Calculated properties

HSE06 run on CdSb2 (space group I4122), (100) surface plane, a half-occupied layer of Cd termination above Sb, from the bulk band edges finished: CBM depth below vacuum = 4.3 eV
r2SCAN with HSE06 band edges run on Zn2GeSiN4 (space group I-4), Li on Zn's site, site 2c at 0 0.5 0.25 (remark: further charges may be stable) finished: unpaired-spin count for q = 0 = 1, unpaired-spin count for q = -1 = 0.00
HSE06 run on Y(BH4)3 (space group Fm-3c), interstitial Li finished: E(+1/0) - E_VBM = 5.40 eV, E_CBM - E(+1/0) = 0.49 eV
r2SCAN with HSE06 band edges run on orthorhombic perovskite calcium hafnium sulfide, vacancy on the Ca sublattice (remark: further charges may be stable) finished: E(+4/+2) - E_VBM = 0.08 eV, E_CBM - E(+4/+2) = 2.26 eV, E(+2/-2) - E_VBM = 0.68 eV, E_CBM - E(+2/-2) = 1.66 eV
r2SCAN run on Mg2SeS (space group R-3m), self-trapped hole (remark: no self-trapped carrier was found) finished: E_ST = 0.00 eV
HSE06 run on La3CuGeS7 (space group P63), Mg on Cu's site finished: E(+1/-1) - E_VBM = 2.52 eV, E_CBM - E(+1/-1) = 0.19 eV
r2SCAN+rVV10 run on (H3O)CdCl3 (space group Pnma), (001) surface, ending in H over O, from the bulk band edges finished: ionisation energy = 6.8 eV
r2SCAN+rVV10 run on chalcopyrite cadmium germanium diarsenide, (001) surface plane, a half-occupied layer of As termination above CdGe finished: surface energy γ = 0.8 J m-2
r2SCAN run on Os6La4O19 (space group I23), (100) surface plane, 2 O termination above O finished: isotropic surface stress f (tensile positive) = -0.5 N/m
r2SCAN run on YCoGe2 (space group Cmcm), (001) surface, ending in YCoGe2 over YCoGe2 finished: work function φ = 4.2 eV
r2SCAN run on Zn4NiSc5 (space group P4/mmm), (105) surface plane, Zn4NiSc5 termination above Zn4NiSc5 finished: outward shift δz of outer Zn atoms with respect to mid-slab = -0.04 Å, outward shift δz of outer Ni atoms with respect to mid-slab = -0.40 Å
r2SCAN with HSE06 band edges run on IGZO (space group R3m), Fe on the Ga site finished: emission bandwidth at 300 K for electron capture by a center of charge +1 = 0.65 eV